Computed values

Formula & Space group & Case & Functional & Remark & Calculated energy gap [eV] \\
\hline
ordered Hf0.5Zr0.5S1.5Se0.5 & C2/m, no. 12 & two-dimensional structure, 1 monolayer & HSEsol & - & 1.53 \\
Cd3Zn2S5 & C2 & (100) surface, 17.9 Å film & HSE06 & - & 2.00 \\
CoAg2Cu2 & I4/mmm & - & r2SCAN & - & 0.00 \\
PtSn2ZrSe8 & C2, no. 5 & two-dimensional structure, 2-layer stack & HSE06 & - & 1.58 \\
Al5NiSc3(10-10) slab & P-62m, no. 189 & 5.8 Å slab & PBEsol & - & 0.00 \\
Y2MgSe3 & - & (001)-oriented slab, slab thickness of about 9 Å, indexed in the ordered cell, Y atoms nearest the surface replaced with Sc & HISS & - & 0.00 \\
AlCr2 & P-3m1, no. 164 & - & HSE06 & - & 0.00 \\
CrNbTe5(010) slab & P2_1/m, no. 11 & 7.6 Å slab & r2SCAN & doubtful: so small a gap may close between the k-points & 0.07 \\